crystal  symmetry  case  theory  remark  heat of formation [eV atom⁻¹]
FrGaSSe  P-1  -  HSE06 hybrid DFT  -  -1.11
LaCoIrGe2  I-4m2  -  HSE06 hybrid DFT  doubtful: it includes the strain energy of another functional's geometry  -0.70
La5Ir2Zn5  C2/m  -  HSE06 hybrid DFT  doubtful: it includes the strain energy of another functional's geometry  -0.48
Hf2Nb4C3  C2/m  -  HSE06 hybrid DFT  -  -0.69
Au3Ag2Zn2  C2/m  -  HSE06 hybrid DFT  doubtful: it includes the strain energy of another functional's geometry  -0.14
BaAu3Ge  P4/nmm  -  PET-MAD-S 1.6 (machine-learned potential)  -  -0.58
HfCoGe  P-62m  -  SevenNet-l3i5 (machine-learned potential)  -  -0.66
RuCo2Cu  R3m  -  SevenNet-l3i5 (machine-learned potential)  -  0.16
Ba4As  Pm-3m  -  rev-vdW-DF2  -  -0.47
Mg3LaY2Ir3  Amm2  -  DFT (PBEsol)  -  -0.59
La3In2Ga2  C2/m  -  r2SCAN meta-GGA  -  -0.68
Y4CSn2  I4/mmm  -  DFT (PBEsol)  -  -0.75
Sc4RhPd3  P4/mmm  -  PET-MAD-S 1.6 (machine-learned potential)  -  -0.98
In2AlAs2Sb  I-4m2  -  HSE06 hybrid DFT  -  -0.35
YCuPb  P63mc  -  DFT (PBEsol)  -  -0.46
LaScO3  R-3  -  r2SCAN meta-GGA  -  -3.70
WReS4  Pmmn  sheet, 1 layer  rVV10  -  -0.54
K2ZrCl4Br2  I4/m  -  r2SCAN meta-GGA  -  -2.15
Sc4Ru3Si  P4/mmm  -  r2SCAN+SOC  doubtful: it includes the strain energy of another functional's geometry  -0.67
CuMgP2O7  C2/c  -  BEEF-vdW  doubtful: it includes the strain energy of another functional's geometry  -2.09
Sr2TaNbO6  Fm-3m  -  SevenNet-l3i5 (machine-learned potential)  -  -2.82
WReSe4  Pmmn  sheet, 1 layer  optB86b-vdW  doubtful: it includes the strain energy of another functional's geometry  -0.25
MoCoGa  F-43m  -  MACE-MPA-0 (machine-learned potential)  -  -0.03
AuTlBr4  C2/m  -  rVV10  -  -0.65